Computed values

| Compound | Symmetry | System | Functional | Result | measured |
|---|---|---|---|---|---|
| SnPb2SiO8 | Cmmm | - | DFT (PBEsol) | E_form -1.46 eV/atom | - |
| SrNiF6 | R-3 | at the lattice parameters of CaNiF6 | evGW0@r2SCAN | theoretical minimum direct band gap 6.251 eV | - |
| Ti2MoAl | P42/mmc | - | PBEsol+DMFT | long-time d-shell moment in the paramagnet (maximum over sites) 0.251 μB; largest unscreened (instantaneous) d-shell local moment 1.765 μB; mass enhancement m*/m 1.239 | - |
| In2Ga2SbAs3 | R3m | - | PET-OMat-S (machine-learned potential) | Hill-averaged shear modulus G_H 27.05 GPa; VRH Young's modulus 68.61 GPa; C11 90.02 GPa; C12 31.88 GPa; C13 25.51 GPa; C33 98.54 GPa | - |
| Pt | R-3m | - | hybrid DFT (HSE06) | theoretical band-gap energy 0.00 eV | Pt (phase not stated): band gap = 0 eV (a metal, no gap) |
| Rh3CuAl4 | P4/mmm | - | WC | V/N 13.2 A^3/atom | - |
| BaSrSn2Se4 | P2/m | - | rev-vdW-DF2 | V/N 30.6 A^3/atom | - |
| D019 WCo3 | P63/mmc | biaxially strained by -3% in the (10-10) plane | BEEF-vdW | theoretical band-gap energy 0.00 eV | - |